DFT results

When the neutral V_Ga defect (site 1 of 2) in rhombohedral Ga2Al3P2Sb3 (R3m, #160) (simulation box of 40 atoms) is calculated with r²SCAN+D3(BJ) (remark: doubtful: the moment doesn't fit the electron count, so bands are partly filled on this k-mesh), the net spin moment of the cell is 0.778 μB and the largest spin moment on one atom is 0.280 μB.
We ran rev-vdW-DF2 on a (110) film of TiIrO4 (about 9 Å thick ({100} on the underlying tetragonal axes), with Se for the outermost O) and found that its work function is 5.47 eV.